- gas-phase ligand exchange In(CH3)3 + Si(CH3)3(N(CH3)2) → In(N(CH3)2)(CH3)2 + Si(CH3)4: ωB97X-D3(BJ) In-N distance (new bond in the first product) 2.02 Å, In-N Mayer bond order (new bond in the first product) 0.99, Hirshfeld charge on the In in the first product 0.60 e, Si-C distance (new bond in the second product) 1.88 Å, Si-C Mayer bond order (new bond in the second product) 1.12, Hirshfeld charge on the Si in the second product 0.39 e
- the first transition state in the aqueous cleavage of the In-N bond of In(NH2)2(NH3)-NHIn(NH2)2(NH3) (a cluster model of InN) by HF, 3 further explicit waters, etchant at 1 mol/L, a path on which the metal first binds the new group; at this point: In-F forms: B3LYP-D4/C-PCM In-N distance (bond to the leaving group) 2.184 Å, magnitude of the imaginary frequency 81 cm-1, In-F distance (forming bond) 2.693 Å, angle between the forming bond and the bond to the leaving group 78 degrees